1. Si diffusion along the Σ = 5 symmetrical [001] tilt boundary on the (210) plane in body-centred cubic W: RPBE (remark: the same calculation in r2SCAN missed its lab check) migration barrier of the Si interstitial or interstitialcy (along [1-20]) 2.26 eV